First-principles data

With r2SCAN+U, we obtain for Li2NiCoO4 in C2/c an E_f of -1.60 eV per atom.
Calculations on InBiTe2 in R-3m with r2SCAN+rVV10 yield a magnetic moment of 0.00 μB/atom.
With r2SCAN+U, we obtain for Fe3GaO4F4 in Pm a highest magnetic moment on any atom of 3.91 Bohr magnetons, a magnetic polarization J of 0.00 T and a lowest energy among non-FM spin configurations, referenced to FM of -156 meV per magnetic atom.
Calculations on Ca5P3 in Pnma with r2SCAN+rVV10 (remark: the magnetic order is undecided) yield a highest magnetic moment on any atom of 0.08 Bohr magnetons and a magnetic polarization J of 0.06 T.
Calculations on SnZnCu6 in P21/m with r²SCAN yield a crystallographic density Dx of 9.05 g/cm³ and an electronic DOS g(EF) of 0.31 per eV per atom.
Calculations on Fe2MnY3C6 in Amm2 with r²SCAN yield a cell volume per atom of 12.5 Å³ per atom.
With r2SCAN+rVV10, we obtain for RuO4 in C2/c (spin polarization neglected) a cell volume per atom of 14.4 Å³ per atom.
Calculations on the (11-22) Sn2Ba surface in P-3m1 with r²SCAN yield an E_vac − EF of 3.27 eV.
Calculations on Zr3Sc3Si2P4S24Cl in P1 (scheme: MBD-FI, parts: chains) with HSE06 without dispersion (on r2SCAN+rVV10's structures) yield an interchain binding energy (HSE06, no dispersion correction) of -46 meV/Å.
With r2SCAN+rVV10, we obtain for Hg2OS in P1 a cell volume per atom of 20.5 Å³ per atom.
Calculations on RuFeNiMgO6 in R3 with r²SCAN yield a shear modulus of 80 GPa and a Young modulus of 210 GPa.
Calculations on ScSbSe2 in P21/m with r2SCAN+rVV10 yield a cell volume per atom of 29.3 Å³ per atom.